amorphous SiO2 with 1.4 free OH per nm², etch step (*O)3Si(OH) + HF(g) + HF(g) → (*O)2SiF(OH) + *OH + HF(g) (HF breaking the Si-O back bond, with a second HF as the proton's relay), at the Si that starts bonded to O at 1.62, O at 1.64, O at 1.64 and O at 1.66 Å, whose 1.66 Å bond breaks, 1.45 nm² cell by transition-state theory on HSE06-D3(BJ)//r²SCAN+rVV10 (remark: r2SCAN+rVV10 missed its lab check on barriers; a higher saddle may lie on the way; one patch of a glass that a learned potential made; one site of one small amorphous model; other bonds change too; the surface is metastable, as it has a lower form) => log10(k/s⁻¹) for barrier crossing from the adsorbed state at 25 °C -12.0, log10(k/s⁻¹) for barrier crossing from the adsorbed state at 250 °C -1.9, log10(k/s⁻¹) for barrier crossing from the adsorbed state at 600 °C 3.5
H-covered Si(001)-2×1, with its top three layers of Ge, reaction H* + H* → H2(g) (recombinative desorption) at the two atoms of one dimer (Ge-H and Ge-H), 2.36 nm² cell by transition-state theory on RPBE//r²SCAN+rVV10 (remark: r2SCAN+rVV10 missed its lab check on barriers; a higher saddle may lie on the way; other bonds change too; the surface rearranged as it relaxed) => log10 of k in 1/s for the activated step at a temperature of 400 °C -0.8, log10 of k in 1/s for the activated step at a temperature of 600 °C 2.6, log10 of k in 1/s for the activated step at a temperature of 800 °C 4.7, log10 of k in 1/s for the activated step at a temperature of 1000 °C 6.1
mono-H-terminated Si(111), one H per top-layer Si, etch step (*Si)GeH(OH)2 → *SiH + Ge(OH)2(g) (Ge(OH)2 leaving), 1.15 nm² supercell by transition-state theory on RPBE//r²SCAN+rVV10 (remark: r2SCAN+rVV10 missed its lab check on barriers) => log10 of the rate constant of the barrier-crossing step at 25 °C, with k in s⁻¹ -13.2, log10 of the rate constant of the barrier-crossing step at 250 °C, with k in s⁻¹ -2.0, log10 of the rate constant of the barrier-crossing step at 600 °C, with k in s⁻¹ 4.0
H/Ge(100)-(2×1) with H-Ge-Ge-H dimers, etch step (*Ge)2(*GeH)GeH + H2O(g) + H2O(g) → (*Ge)2GeH(OH) + *GeH2 + H2O(g) (H2O breaking the Ge-Ge dimer bond, with a second H2O as the proton's relay), cell area 1.28 nm² by transition-state theory on HSE06-D3(BJ)//r²SCAN+rVV10 (remark: r2SCAN+rVV10 missed its lab check on barriers) => log10(k/s⁻¹) for barrier crossing from the adsorbed state at 25 °C -8.4, log10(k/s⁻¹) for barrier crossing from the adsorbed state at 250 °C 0.0, log10(k/s⁻¹) for barrier crossing from the adsorbed state at 600 °C 4.3
otherwise H-passivated 4H-SiC(0001̄) surface with bilayer-high steps, reaction CH3* + H* → CH2* + H2(g) (elimination from an adsorbed fragment; the group's H leaves with the other site's H, and its C atom bonds to that site) at two neighbouring atoms of a step's edge (Si-CH3 and Si-H), 2.62 nm² supercell by transition-state theory on ωB97M-V//r²SCAN+rVV10 with a CCSD(T) cluster correction (remark: not checked against measurements) => log10 of k in 1/s for the activated step at a temperature of 1100 °C -1.1, log10 of k in 1/s for the activated step at a temperature of 1350 °C 1.2, log10 of k in 1/s for the activated step at a temperature of 1600 °C 2.9
hydroxylated monoclinic-phase HfO₂ (1̄11), OH site density 2.3 per nm² terminal plus 2.3 per nm² bridging, reaction O-H* + O-Hf(NMe2)3* → (O)2Hf(NMe2)2* + HNMe2 (later ligand exchange; following O-H* + Hf(NMe2)4 → O-Hf(NMe2)3* + HNMe2; the grafted Hf is bonded to two O of the surface), 1.31 nm² supercell by transition-state theory on ωB97M-V//r²SCAN+rVV10 (remark: r2SCAN+rVV10 missed its lab check on barriers; the products lie above the transition state) => log10 of k in 1/s for the activated step at a temperature of 100 °C -5.2, log10 of k in 1/s for the activated step at a temperature of 200 °C -1.3, log10 of k in 1/s for the activated step at a temperature of 300 °C 1.3, log10 of k in 1/s for the activated step at a temperature of 400 °C 3.1
hydroxylated wurtzite ZnO(0001) surface with a bridging OH density of 5.6 nm⁻², reaction O-H* + ZrCp(NMe2)3 → O-Zr(C5H5)(NMe2)2* + HNMe2 (first ligand exchange), 1.08 nm² supercell by transition-state theory on r²SCAN+rVV10 (remark: this method missed its lab check on barriers; other bonds change too; the polar slab has an unscreened field) => log10(k/s⁻¹) from the adsorbed state at 100 °C 9.8, log10(k/s⁻¹) from the adsorbed state at 200 °C 10.4, log10(k/s⁻¹) from the adsorbed state at 300 °C 10.8, log10(k/s⁻¹) from the adsorbed state at 400 °C 11.1
hydrogen-covered Si(001)-(2×1) surface, apart from the reaction site, with one phosphorus atom in the nearest equivalent top-layer site that has no bond to the reaction site, reaction SiHCl3(g) → SiHCl2* + Cl* (dissociative adsorption) at the two atoms of one dimer (bare Si and bare Si), no H on P, 2.36 nm² surface cell by transition-state theory on r²SCAN+rVV10 (remark: this method missed its lab check on barriers) => log10(k/s⁻¹) from the adsorbed state at 800 °C 11.0, log10(k/s⁻¹) from the adsorbed state at 1000 °C 11.1
Mo(110) with its terrace covered by 3.6 I per nm², etch step *MoI3 + *I → MoI4(g) (the Mo is an adatom, and takes I from the terrace), 1.12 nm² supercell by transition-state theory on r²SCAN+rVV10 (remark: not checked against measurements; the products lie above the transition state) => log10 of the rate constant of the barrier-crossing step at 25 °C, with k in s⁻¹ 8.7, log10 of the rate constant of the barrier-crossing step at 250 °C, with k in s⁻¹ 10.3, log10 of the rate constant of the barrier-crossing step at 600 °C, with k in s⁻¹ 11.2